zirconium tantalum nitride (Zr3TaN2) (Cmcm) / r²SCAN / zz component of the Ta electric-field-gradient tensor in its principal axis system 20.4 ×10²¹ V/m² / EFG asymmetry parameter η at the Ta site 0.79 / magnitude of C_Q(Ta) 1562 MHz / highest ν_NQR(Ta) 312 MHz
niobium manganese boride (NbMnB2) (Pnma) / r²SCAN / zz component of the Nb electric-field-gradient tensor in its principal axis system 5.09 ×10²¹ V/m² / EFG asymmetry parameter η at the Nb site 0.43 / magnitude of C_Q(Nb) 39.4 MHz / highest ν_NQR(Nb) 6.46 MHz / zz component of the Mn electric-field-gradient tensor in its principal axis system -2.73 ×10²¹ V/m² / EFG asymmetry parameter η at the Mn site 0.85